Ti diffusing along the (11-21) grain boundary with symmetric tilt about [1-100] in hexagonal close-packed Ti by RPBE (remark: the same calculation in r2SCAN missed its lab check) → Ti vacancy migration energy along [1-100] 0.17 eV, Ti vacancy migration energy along [11-2-6] 0.17 eV, E_m of the Ti self-interstitial along [1-100] 0.55 eV
4H-SiC (space group P6_3mc, no. 186), N–H defect pair (N_C–H_i), 4H polytype, charge +1, spin 1/2, on the quasi-cubic site of C, about Cs symmetry by r2SCAN on HSE06 geometries (remark: this charge is never the stable one) → spin population summed over all C atoms 0.37 electrons, spin population summed over all H atoms 0.44 electrons, spin population summed over all N atoms 0.02 electrons, spin population summed over all Si atoms 0.17 electrons
amorphous Al2O3 with 7.2 OH per nm², reaction OH* + EtOH → OEt* + H2O (EtOH = ethanol), 1.11 nm² cell, gas at 10 Pa by transition-state theory on optB88-vdW//r2SCAN+rVV10 (remark: r2SCAN+rVV10 missed its lab check on sticking probabilities; one patch of a glass that a learned potential made; the slab has a lower form) → log10 of the net rate per site in s⁻¹ at 150 °C, ignoring competing reactions 2.7, log10 of the net rate per site in s⁻¹ at 250 °C, ignoring competing reactions 2.3, log10 of the net rate per site in s⁻¹ at 350 °C, ignoring competing reactions 1.9, log10 of the net rate per site in s⁻¹ at 450 °C, ignoring competing reactions 1.7
(101) surface of α-cristobalite SiO2 with 4.9 Q³ silanols/nm², band of the torsion of OH bonded to Si (mixed with the bend of OH bonded to two Hf; one mode per cell) at the reacting site after the step Hf-O-H* + HfCl4 → Hf-O-HfCl3* + HCl (earlier: HfCl4 binds at O-H and loses Cl as HCl, then H2O replaces the grafted group's Cl with OH, releasing HCl (three times)), 1.6 nm² cell by r2SCAN+rVV10 (remark: such values missed their lab check in r2SCAN+rVV10; the product may have lower forms; less sure, as it couples to atoms that were held) → harmonic wavenumber 501 1/cm
gaseous CrO2(OH), name: hydroxodioxochromium by ωB97X-D3(BJ) → shortest Cr–O bond length (central atom to ligand) 1.556 Å, max. central atom-ligand distance d(Cr-O) 1.752 Å, min ∠O-Cr-O 117 °, largest O–Cr–O bond angle 122 °
transition state of the gas-phase abstraction Co(acac)2 + H → Co(CH3C(O)CHC(CH2)O)(acac) + H2, quintet path; acac: acetylacetonate by ωB97X-D3(BJ) → r(C–H) for the bond being broken 1.32 Å, Mayer bond order for the C-H bond being cleaved 0.51, H–H distance of the bond being formed 0.97 Å, Mayer bond order (MBO) of the H–H bond being formed 0.48
Ag_i in amorphous Ti37Al27C36, relaxed from the largest voids, mean over sites by r2SCAN meta-GGA (remark: a learned potential made the glass) → μ(Ag) at the equilibrium site 0.0 Bohr magnetons, distance from Ag to its nearest neighbor at rest 2.40 Å
reaction Al(CH3)* → Al* + CH3* on Al-terminated Al3Ta(110) by rev-vdW-DF2 (remark: this method missed its lab check) → barrier height from the adsorbed reactant to the transition state 0.55 eV
two-atom system of uncharged As and Pb in free space, lowest electronic state found, relative to the separate atoms by scalar-relativistic ωB97M-V (remark: not checked against measurements) → energy relative to the separated atoms at R = 0.8 Å 604.7 eV, energy relative to the separated atoms at R = 0.9 Å 371.3 eV, energy relative to the separated atoms at R = 1 Å 230.1 eV
process MnF2(g) + e⁻ → MnF(g) + F⁺(g) + 2e⁻ by PBE0-D3(BJ)//ωB97X-D3(BJ) (remark: not checked against measurements) → thermochemical threshold at 0 K 22.85 eV
oxygen vacancy (V_O) in the vicinity of the Al2O3/Al0.25Ga0.75N(0001) interface, 0.8 Å into the amorphous Al2O3 from interface 1, the Ga face, (0001), of Al0.25Ga0.75N against Al2O3, total charge 0, reaction: the O vacancy + H2 → 2 H on its cations by RPBE (remark: one path at one site in one model; an end point may not be fully relaxed; more than one step, with one saddle converged; not checked against measurements) → transition-state energy relative to the isolated neutral site and gas-phase H2 2.03 eV
the gas-phase insertion HfCl4 + SiCl2 → Hf(SiCl3)Cl3 by ωB97X-D3(BJ) (remark: the bond is only partly broken in the product) → internuclear distance R(Hf-Cl) of the ruptured bond in the reaction product 2.67 Å, Mayer bond order of the broken Hf-Cl bond in the product 0.43, d(Hf–Si) of the new bond in the product 2.65 Å, Mayer bond order of the new Hf-Si bond in the product 0.76, d(Si–Cl) of the new bond in the product 2.19 Å, Mayer bond order of the new Si-Cl bond in the product 0.85
electron-attachment-induced dissociation of gaseous RuCl into Ru⁻ and a neutral chlorine atom by B2GP-PLYP-D3(BJ)//ωB97X-D3(BJ) (remark: not checked against measurements; includes a large, rough spin-orbit shift; an atom's spin-orbit lowering may be too small) → thermochemical threshold at 0 K 2.81 eV
H transfer from adsorbed cyclo[CH2CH2CH2CHCHCH] to the Ni(111) surface to form adsorbed chd, chd: 1,3-cyclohexadiene by rev-vdW-DF2 (remark: this method missed its lab check) → barrier height from the adsorbed reactant to the transition state 0.55 eV
two-atom system of uncharged Be and Rh in free space, lowest electronic state found, relative to the separate atoms by scalar-relativistic r2SCAN (remark: not checked against measurements) → energy relative to the separated atoms at R = 0.9 Å 45.72 eV, energy relative to the separated atoms at R = 1 Å 26.69 eV, energy relative to the separated atoms at R = 1.1 Å 15.42 eV, energy relative to the separated atoms at R = 1.2 Å 8.710 eV, energy relative to the separated atoms at R = 1.3 Å 4.203 eV, energy relative to the separated atoms at R = 1.4 Å 1.236 eV
gas-phase electron-impact dissociative ionization e + AlFBr → AlF⁺ + Br + 2e by B2GP-PLYP-D3(BJ)//ωB97X-D3(BJ) (remark: not checked against measurements) → thermochemical threshold at 0 K 11.81 eV
amorphous HfSiO4, reaction Hf-O + NH3 → Hf-NH2 + H-O of one molecule with one Hf-O bond, at one 2.07 Å bond picked as typical, with the attacked Hf bonded to 6 O, and the leaving O to 1 Si and 2 Hf at angles of 100° and 141° to the bond by r2SCAN+rVV10 (remark: a learned potential made the glass) → zero-point shift in the energy of the molecular precursor state at the bond (free gas and empty glass as reference) 0.18 eV
beta-Ga2O3 (space group C2/m), interstitial Mo by DD-RSH-CAM (remark: a lower state may be missing; less sure for a partly filled d or f shell; the host's gap may be too wide; this method missed its lab check) → (5+/4+) level relative to the valence band maximum 2.09 eV, (5+/4+) level's depth below the conduction band minimum 3.65 eV, (4+/3+) level relative to the valence band maximum 3.71 eV, (4+/3+) level's depth below the conduction band minimum 2.04 eV, (3+/2+) level relative to the valence band maximum 4.50 eV, (3+/2+) level's depth below the conduction band minimum 1.24 eV
an isolated pair of neutral K and Cd atoms, lowest electronic state found, spin-unrestricted by scalar-relativistic r2SCAN → number of spin-up minus spin-down electrons with the atoms 3.5 Å apart 1
RhAl (space group Pm-3m, no. 221), substitutional Ti impurity at the Al site (Ti_Al) by r2SCAN + defect scattering theory (remark: not checked against measurements) → dilute-limit defect resistivity per at.% 10.4 μΩ cm per at.%
gaseous In(C5Me5)Me⁻, singlet, rearranged, anion of: methyl(pentamethylcyclopentadienyl)indium by ωB97X-D3(BJ) (remark: a structure keeps a stray imaginary mode) → net Hirshfeld charge on the In atom 0.12 e
wurtzite GaN with Sb on 25% of the cation sites, stress-free, one quasi-random Ga36Sb12N48 cell by GGA-PBEsol (remark: not checked against measurements) → a-axis lattice constant 3.312 Å, unit-cell edge c 5.312 Å
gaseous NSi2H6, name: disilylaminyl radical by ωB97M-V//ωB97X-D3(BJ) → ΔE_relax (cation, neutral geometry → rearranged cation geometry) -4.23 eV, energy of the relaxed anion relative to the anion at the neutral geometry -0.51 eV
Rh(cyclo[C(CHCH3)CHCHCHCH])(chd)* dissociation on Rh(211) (forming Rh(chd)* + cyclo[C(CHCH3)CHCHCHCH]*), chd: 1,3-cyclohexadiene by optB88-vdW//rev-vdW-DF2 (remark: the same calculation in rev-vdW-DF2 missed its lab check) → barrier height from the adsorbed reactant to the transition state 0.43 eV
TiSi (space group Pnma, no. 62), isolated 1.3 nm thick (100) slab, 16 atomic layers, both faces Ti-terminated and cut 0.86 Å above the next Si layer by r2SCAN meta-GGA → DOS at E_F 0.280 states/(eV atom)
beta-Si3N4, C–C defect pair (C_Si–C_Si), charge -4, C1 but nearly Cs symmetry, local vibrational mode: the highest of 5 found about its light atoms, an asymmetric N-C-C stretch by PBEsol at r2SCAN's lattice (remark: the structure may be metastable in r2SCAN; further local modes may be missing) → harmonic wavenumber 2185 1/cm
scission of SiF3* into SiF2* and F* on the (011) face of IrSi terminated by Si (axes b < a < c) by harmonic transition-state theory on optB88-vdW//rev-vdW-DF2 (remark: the same calculation in rev-vdW-DF2 missed its lab check on barriers) → log10 k_fwd (s⁻¹) at 200 °C 9.6, log10 k_fwd (s⁻¹) at 300 °C 10.0, log10 k_fwd (s⁻¹) at 400 °C 10.4, log10 k_b (s⁻¹ per site, unit coverages) at 300 °C 6.7
reaction Ti(N(CH3)2)Cl2* → TiCl2* + N(CH3)2* on Si-terminated C54-TiSi2(111) by rev-vdW-DF2 (remark: this method puts whole depositions too far uphill) → ΔE_r (each adsorbed species calculated separately) 0.09 eV
the aqueous cleavage of the Si-O bond of Si(OSiH3)(OH)2-OSiH3 (a cluster model of SiO2) by H2O2 (keeping its O-O bond), 3 further explicit waters, etchant at 1 mol/L, associative path by DLPNO-CCSD(T)/CBS//B3LYP-D4 plus ωB97M-V/SMD solvation (remark: this method missed its lab check) → Gibbs energy change ΔG for forming the prereaction complex from the separated reactants at 25 °C 25.0 kJ mol⁻¹, ΔG_TS1 referenced to the separate reactants (Si–O bond making and H transfer, T = 25 °C) 84.7 kJ mol⁻¹, ΔG(INT1, adduct) at 25 °C relative to separated reactants 81.4 kJ mol⁻¹, Gibbs free energy of the second transition state (H transfer) relative to the separated reactants at 25 °C 92.3 kJ mol⁻¹, relative Gibbs energy of the adduct INT2 (25 °C, separated reactants as zero) 86.5 kJ mol⁻¹, ΔG‡ for Si-O bond cleavage via TS3 measured from the separated reactants at 25 °C 90.6 kJ mol⁻¹
MoO2Br adsorbed on Si-terminated Mo3Si(110) by RPBE//rev-vdW-DF2 (remark: the same calculation in rev-vdW-DF2 missed its lab check on binding energies) → harmonic ΔG_ads at 200 °C, 10 Pa -1.34 eV, harmonic ΔG_ads at 300 °C, 10 Pa -1.04 eV, harmonic ΔG_ads at 400 °C, 10 Pa -0.74 eV
gas-phase dissociative ionization e⁻ + PH2(NEtMe) → PH2⁺ + NEtMe + 2 e⁻ by B2GP-PLYP-D3(BJ)//ωB97X-D3(BJ) (remark: not checked against measurements) → thermochemical threshold at 0 K 12.52 eV
2H-MoSe2 (P63/mmc) with P on 1.56% of the Se sites (5.0×10²⁰ cm⁻³), bulk layered crystal, periodic array of neutral dopants, at the undoped r2SCAN+rVV10 lattice, no spin-orbit coupling by TASK on r2SCAN+rVV10 geometries (remark: not checked against measurements; the sampled k-points may miss some valleys) → ε_v − ε_F 0.186 eV, E_C − E_F 1.338 eV